Computed values

Task: estimate the r²SCAN result for iodine at an interstitial site in orthorhombic RhSi (rhodium silicide) [No. 62] (alternative low-energy site, I kicks out a host Si atom and occupies its site, coordinated by 6 Rh and 3 Si, 0.10 Å from the nearest ideal Si position, with host Si displaced off-lattice).
Answer: QTAIM atomic charge q(I) 0.18 e and iodine atomic volume V from Bader partitioning 19.5 Å3

Q: What does r²SCAN on r²SCAN+rVV10 geometries give for an I atom (bonded to Hf, and to Ti of the surface; one of 3 alike) of intact adsorbed HfI4 on clean anatase TiO$_2$(101) surface (surface coverage 0.86 nm⁻²)?
A: The Bader charge on I in the ground state is -0.46 e, the final-state partial charge on I from Bader analysis, including the charge of the core hole is 0.11 e and the increase in the adsorbate's Bader electron population with the core hole (an overestimate of the charge transfer) is 0.30.

Task: estimate the r²SCAN result for I trapped at a vacancy of N in hexagonal TaN (tantalum nitride) [No. 187] (6 Ta and 8 N around the iodine atom).
Answer: QTAIM atomic charge q(I) -0.65 e and iodine atomic volume V from Bader partitioning 17.6 Å3

Q: What does r²SCAN give for iodine at an interstitial site in trigonal Ni$_2$Al$_3$ intermetallic [No. 164] (I in another low-energy site, 6×Al + 4×Ni coordination, host Al and Ni moved off the lattice sites, 0.71 Å away from the nearest ideal Al site)?
A: The QTAIM atomic charge q(I) is -0.72 e and the iodine atomic volume V from Bader partitioning is 27.3 Å3.

Q: What does r²SCAN on r²SCAN+rVV10 geometries give for an I atom (in I3Sn; bonded to Sn) of the adsorbed product of the step O-H* + SnI4 → O-SnI3* + HI on hydroxylated w-ZnO(0001) with a bridging OH coverage of 5.6 nm⁻² (surface coverage 0.92 nm⁻²) (remark: the slab has an unscreened polarization field; the product may have lower forms)?
A: The Bader charge on I in the ground state is -0.34 e.

Task: estimate the r²SCAN on r²SCAN+rVV10 geometries result for an I atom (bonded to 2 Ni of the surface) of reacted TiI4 (split into I2Ti (on Ni and Si), I (on Si) and I (on Ni)) on pristine NiSi(010) in the Pnma setting with b as the smallest lattice parameter (surface coverage 0.89 nm⁻²) (remark: the thin slab distorts; the surface is metastable, as it has a lower form; other products may be lower).
Answer: Bader charge on I in the ground state -0.29 e, final-state partial charge on I from Bader analysis, including the charge of the core hole 0.06 e and increase in the adsorbate's Bader electron population with the core hole (an overestimate of the charge transfer) 0.74